[SevenNet-l3i5 (machine-learned potential)] CsRb3Pd2Bi2As2 (No. 38): cell volume per atom = 37.7 Å³/atom
[DFT (r2SCAN)] ThCu2 (P6/mmm): density of states within about 0.2 eV of the Fermi energy = 0.663 states/eV per atom, ⟨vF⟩ = 4.297 10⁵ m/s
[DFT (PBEsol)] HgSnNP (P3m1), (11-20) surface, 5.9 Å film: calculated VBM–CBM gap = 0.00 eV
[optB88-vdW] Hf2SnS6 (No. 12), nanosheet, 1 layer: cleavage energy Ecl = 0.37 J m⁻²
[MACE-MPA-0+D3(BJ) (machine-learned potential)] TiSnSe4 (P3m1), V substituting for Ti, 1 in 4: ΔE_sub = 1.49 eV
[MACE-MPA-0 (machine-learned potential)] TaNb2AsP2 (No. 8): bulk modulus K = 207 GPa
[DFT (PBE)] Zr3Ge3N8 (No. 146), substitutional C impurity at the N site (next to 3 Ge), 1 in 16: ΔE_sub = 1.83 eV
[DFT (PBE)] wurtzite GaP (P63mc), (11-20) surface, 5.8 Å film: specific surface energy = 0.70 J m⁻² [measured: GaP (zinc-blende, F-43m): surface energy = 1.9 J/m² ((110) face)]
[DFT (PBEsol)] TiPtSi2 (No. 31), (100) facet, 8.0 Å film: calculated VBM–CBM gap = 0.00 eV
[MACE-MPA-0 (machine-learned potential)] KNiFeAs2 (I-4m2): bulk modulus K = 42 GPa
[DFT (r2SCAN)] Ti5MoN6 (No. 12), (100) facet, 4.5 Å film: density of states within about 0.2 eV of the Fermi energy = 0.694 states/eV per atom
[DFT (PBE)] Mg2GeSiN4 (No. 7): average electron effective mass = 0.30 m_e
[HSE06@PBE] indium monoselenide (InSe) (No. 160): calculated VBM–CBM gap = 0.90 eV [measured: band gap = 1.25 eV (γ, single crystal, 298 K, PL peak energy, exfoliated multilayer flake about 20 nm thick, photoluminescence)]
[PBE+D3(BJ)] Sn2SSe3 (No. 8), nanosheet, 3 layers (remark: doubtful): average electron effective mass = 0.42 m_e
[vdW-DF-C09] Pb4SnTe5 (No. 166), (11-20) facet, 9.1 Å film: calculated direct gap Eg,dir = 0.920 eV [measured: Pb0.8Sn0.2Te (alloy, Fm-3m): band gap = 0.21 eV (300 K, p-type, electrolyte contact, near-surface region, capacitance-voltage extrapolation)]
[DFT (PBEsol)] Ti4S4TeSe3, P substituting for Se in a sheet, 1 in 9 (remark: doubtful): work function Φ = 5.47 eV
[DFT (PBEsol)] CoNi (R-3m), neutral Co-on-Ni antisite, 32-atom cell, Ni-rich: formation energy = -0.03 eV
[DFT (PBEsol)] chalcopyrite GaAlP2, (110) facet, 5.8 Å film: specific surface energy = 1.00 J m⁻²
[HSE06@PBE] beryllium telluride (BeTe) (No. 216), (110) facet, 17.8 Å film: electron affinity = 3.32 eV
[DFT (PBE)] PdAuSn8 (No. 21), (100) facet, 13.2 Å film (remark: doubtful): density of states within about 0.2 eV of the Fermi energy = 0.545 states/eV per atom
[DFT (PBEsol)] silica (SiO2) (No. 5), substitutional F impurity at the O site (site 5 of 5), 1 in 24: calculated largest spacing between adjacent energy levels near the Fermi level = 2.561 eV, calculated occupied-unoccupied gap = 0.918 eV [measured: undoped SiO2 (phase not stated): band gap = 9.0 eV (indirect)]
[DFT (r2SCAN)] BiSi15 (No. 1), far pair: pairwise interaction energy ΔE_int (positive = repulsive) = 0.065 eV
[GLLB-SC] geikielite (MgTiO3) (R-3), (0001) surface, 9.2 Å film: calculated direct gap Eg,dir = 6.173 eV [measured: bulk MgTiO3 (geikielite, R-3): band gap = 3.7 eV]
[PBEsol+U] CrOCl (Pmmn), sheet, 1 layer: electron affinity = 5.19 eV